First-principles data

r²SCAN ΔSCF predicts that a N-on-B antisite in cubic BN (charge +2, atom: B with 4 N at 1.54 to 1.63 Å, 2.6 Å from the defect) (remark: such values missed their lab check, which had only other elements) has an E_B(B 1s) − E_B(B 1s, perfect crystal) of 1.57 eV, a B 1s initial-state CLS vs. defect-free bulk of 1.57 eV and a final-state term of the B 1s CLS (referenced to the defect-free bulk) of 0.00 eV.